First-principles data

crystal; case; method; isotropic ¹⁷O HFCC [MHz]; ¹⁷O anisotropic HFCC A_aniso (A∥ = A_iso + 2A_aniso) [MHz]; ¹⁷O quadrupole coupling constant [MHz]; EFG asymmetry parameter η; ∫(ρ↑ − ρ↓) dV over the atom's Voronoi cell [electrons]; integrated s spin density inside the atomic PAW sphere [electrons]
m-HfO2; complex of Ba substituting for Hf and a Cu interstitial, charge 0, spin 1/2, about C1 symmetry, nucleus: O with 1 Cu at 1.90 Å, 2 Hf at 2.02 to 2.13 Å and 1 Ba at 2.46 Å, 1.9 Å from the atom with the most spin; HSE06; -40.4; -15.4; -4.43; 0.69; 0.085; 0.005